Calculated properties

Task: estimate the r2SCAN+SOC result for Cu2HgSe4Si (I-42m, tetragonal) (remark: The undoped crystal's own electrons and holes change the coefficient by 10 μV/K or more up to 10¹⁸ per cm³ at 300 K, up to 10¹⁹ at 600 K and up to 10²⁰ at 900 K, and the second set's often at heavier doping and lower temperature too. Those values, of which some even have their sign reversed, hang on the gap, and on giving electrons and holes the same relaxation time. r2SCAN usually makes a gap too narrow. HSE06 gives these bands a gap of 0.88 eV).
Answer: σ/τ (undoped, 300 K) 0.029 ×10¹⁸ per Ω m s, σ/τ (undoped, 600 K) 0.51 ×10¹⁸ per Ω m s and σ/τ (undoped, 900 K) 1.7 ×10¹⁸ per Ω m s

Task: estimate the r2SCAN+SOC result for CuLaMgP2 (P3m1, trigonal) (remark: The undoped crystal's own electrons and holes change the coefficient by 10 μV/K or more up to 10¹⁸ per cm³ at 600 K and up to 10¹⁹ at 900 K, and the second set's often at heavier doping and lower temperature too. Those values hang on the gap, and on giving electrons and holes the same relaxation time. r2SCAN usually makes a gap too narrow. HSE06 gives these bands a gap of 1.03 eV).
Answer: relaxation-time-normalized electrical conductivity of the undoped crystal parallel to the a axis at 600 K 0.011 ×10¹⁸ per Ω m s, relaxation-time-normalized electrical conductivity of the undoped crystal parallel to the a axis at 900 K 0.21 ×10¹⁸ per Ω m s, intrinsic c-axis conductivity per unit relaxation time (σc/τ) at T = 600 K 0.0068 ×10¹⁸ per Ω m s and intrinsic c-axis conductivity per unit relaxation time (σc/τ) at T = 900 K 0.12 ×10¹⁸ per Ω m s